First-principles data

r²SCAN+rVV10 shifted to the HSE06 gap gives C16H10BrF3N2O [P-1] a RI (long-wavelength limit) of 1.70, a high-frequency dielectric constant of 2.89, a refractive index at 589 nm of 1.74, a double refraction at long wavelengths of 0.237, a birefringence value (Δn) at λ = 589 nm of 0.285 and an Abbe coefficient of 24.